Calculated properties

DFT (r2SCAN) gives Li3AgIn2Cl6 in C2, #5 (remark: doubtful: the cell and its end members may not have kept one structure) an enthalpy of mixing ΔH_mix from the Immm end members Li2InCl3 and Ag2InCl3 of 5.124 meV per atom.